| Crystal | Theory | Remark | Result | experiment |
|---|---|---|---|---|
| Rh(001) on WO3(001) (monoclinic tungsten trioxide structure) | r²SCAN+rVV10 with HSE06 band edges | - | barrier height ΦBn 0.294 eV | - |
| film of MoTe2 (001) [P2_1/m] on GaS (0001) [P6_3/mmc] | r²SCAN+rVV10 with HSE06 band edges | this method failed a lab check: a barrier's change between two metals on one substrate | barrier height ΦBn 0.977 eV; barrier height ΦBp 1.30 eV | - |
| film of WTe2 (001) [Pmn2_1] on FeAs2 (101) [Pnnm] | r²SCAN+rVV10 with HSE06 band edges | this method failed a lab check: a barrier's change between two metals on one substrate | barrier height ΦBn 0.574 eV; barrier height ΦBp 0.750 eV | - |
| film of Pt (111) [Fm-3m] on BeSiN2 (100) [Pna2_1] | r²SCAN+rVV10 with HSE06 band edges | this method failed a lab check: a barrier's change between two metals on one substrate | barrier height ΦBn 4.06 eV; barrier height ΦBp 2.44 eV | - |
| film of Zn (0001) [P6_3/mmc] on SrO (100) [Fm-3m] | r²SCAN+rVV10 with HSE06 band edges | this method failed a lab check: a barrier's change between two metals on one substrate | barrier height ΦBn 2.20 eV; barrier height ΦBp 2.57 eV | - |
| 1L MoSi2N4/ZrC (100) interface | r²SCAN+rVV10 with HSE06 band edges | this method failed a lab check: a barrier's change between two contacts, against spectra | barrier height ΦBn 0.154 eV; barrier height ΦBp 2.22 eV | - |
| film of Zr (0001) [P6_3/mmc] on LaCrO3 (110) [Pnma] | r²SCAN+rVV10 with HSE06 band edges | this method failed a lab check: a barrier's change between two metals on one substrate | barrier height ΦBn 1.61 eV; barrier height ΦBp 2.80 eV | - |
| P21/m NbSe3(001) on Fddd Sc2Te3(001) | r²SCAN+rVV10 with HSE06 band edges | this method failed a lab check: a barrier's change between two metals on one substrate | barrier height ΦBn 0.312 eV; barrier height ΦBp 0.0162 eV | - |
| I41md TaAs(001) on Pm-3m BaSnO3(110) | r²SCAN+rVV10 with HSE06 band edges | this method failed a lab check: a barrier's change between two metals on one substrate | barrier height ΦBn -0.832 eV; barrier height ΦBp 3.42 eV | - |
| Ba (110) on Hf-ended SrHfO3 (101) | r²SCAN+rVV10 with HSE06 band edges | - | barrier height ΦBn 0.756 eV | - |
| 1L GaTe/Zn (10-10) interface | r²SCAN+rVV10 with HSE06 band edges | this method failed a lab check: a barrier's change between two contacts, against spectra | barrier height ΦBn 0.677 eV; barrier height ΦBp 1.45 eV | - |
| Fm-3m ZrN(100) on Pm-3m LaAlO3(100), fit 2 | r²SCAN+rVV10 with HSE06 band edges | this method failed a lab check: a barrier's change between two metals on one substrate | barrier height ΦBn 0.292 eV; barrier height ΦBp 4.58 eV | - |
| film of NiAs (10-10) [P6_3/mmc] on Te (10-10) [P3_121] | r²SCAN+rVV10 with HSE06 band edges | this method failed a lab check: a barrier's change between two metals on one substrate | barrier height ΦBn 0.365 eV; barrier height ΦBp 0.0464 eV | - |
| Au(111) on ZrO2(210) (polar orthorhombic hafnia structure) | r²SCAN+rVV10 with HSE06 band edges | - | barrier height ΦBn 2.80 eV | Au on ZrO2: Schottky barrier for electrons = 3.5 eV (ALD film on (100) Si, internal photoemission) |
| film of Co (0001) [P6_3/mmc] on As2Se3 (010) [P2_1/c] | r²SCAN+rVV10 with HSE06 band edges | this method failed a lab check: a barrier's change between two metals on one substrate | barrier height ΦBn 1.11 eV; barrier height ΦBp 0.856 eV | - |
| film of HoRh (100) [Pm-3m] on Bi2Ti4O11 (100) [C2/c] | r²SCAN+rVV10 with HSE06 band edges | this method failed a lab check: a barrier's change between two metals on one substrate; 4f levels left out | barrier height ΦBn 0.280 eV; barrier height ΦBp 3.28 eV | - |